DFT results

When BeHgCdSe3 [Imm2] is calculated with r²SCAN-L (remark: doubtful: it includes the strain energy of another functional's geometry), the formation energy from the elements is -0.5 eV/atom.

When aluminum indium oxide (Al3InO4) [Amm2] is calculated with SevenNet-l3i5 (machine-learned potential), the formation energy from the elements is -2.0 eV/atom.

When Ga3AlN2As2 [P3m1] is calculated with r2SCAN, the formation energy from the elements is -0.3 eV/atom.

We ran PET-MAD-S 1.6+D3(BJ) (machine-learned potential) on KNaLiVSe4 [I-4] and found that its formation energy from the elements is -1.1 eV/atom.

We ran PBEsol on BeOsSn intermetallic [I4mm] and found that its formation energy from the elements is 0.0 eV/atom.

When bismuth indium lanthanum telluride (BiIn2LaTe6) [Cm] is calculated with rVV10, the formation energy from the elements is -0.5 eV/atom.

When hafnium tin titanium oxide (Hf2SnTiO8) [Cmm2] is calculated with PBEsol, the formation energy from the elements is -2.9 eV/atom.

We ran SCAN+rVV10 on AuCu intermetallic [Pm-3m] and found that its formation energy from the elements is -0.1 eV/atom. Experimentally, AuCu (phase not stated) has a formation enthalpy of -4.46 kcal/mol (298.15 K).

When rubidium lithium scandium arsenide (RbLi2ScAs2) [P-3m1] is calculated with PBEsol, the formation energy from the elements is -0.8 eV/atom.

When SnPbC2Si8 [P1] is calculated with r2SCAN, the formation energy from the elements is 0.3 eV/atom.

When W3Nb intermetallic [Pm-3n] is calculated with HSE06 (remark: doubtful: it includes the strain energy of another functional's geometry), the formation energy from the elements is 0.2 eV/atom.

When Ga3Al4P3As4 [R3m] is calculated with r2SCAN, the formation energy from the elements is -0.6 eV/atom.